Calculated properties

Crystal & System & Theory & Calculated HOMO–LUMO gap of the thin slab before reaction (including surface states) [eV] & top of the slab's occupied states referenced to vacuum before the step [eV] & E$_{LUMO}$ of the slab vs. vacuum (before the step) [eV] & Calculated band gap of the thin slab at the transition state (surface states included) [eV] & Calculated thin-slab E$_{g}$ including surface states after reaction and desorption of any gaseous byproduct [eV] & Energy of the slab's highest occupied state with respect to vacuum after reaction and desorption of any gaseous byproduct [eV] \\
\hline
α-cristobalite SiO$_{2}$(101) at a hydroxyl coverage of 4.9 nm⁻² (one OH per silanol Si) & reaction O-SiCl3* + H2O2 → O-SiCl2(OOH)* + HCl (co-reactant's ligand exchange; following O-H* + SiCl4 → O-SiCl3* + HCl; the grafted Si is bonded to one O of the surface), calculated in a cell of 1.63 square nanometers & HSE06-D3(BJ)//r2SCAN+rVV10 & 7.69 & -9.15 & -1.46 & 5.97 & 7.46 & -9.02 \\